DFT results

PBEsol ΔSCF on r²SCAN+rVV10 geometries run on OH-terminated α-quartz SiO2(0001) with 9.7 OH nm⁻² as geminal silanols, surface O atom (bonded to H and Si, and to Ga of the adsorbate; donating an H bond to O; 0.2 Å below the adsorbate-free surface's top heavy atom) beside intact adsorbed GaMe3, coverage = 0.70/nm2 (remark: its lab check passed, but had no case like this) finished: O 1s core-level binding energy (CLBE, from the surface's pre-adsorption vacuum level, aligned to one measured peak) = 538.25 eV, binding energy offset of the oxygen 1s photoemission peak from the substrate's own peak = 0.27 eV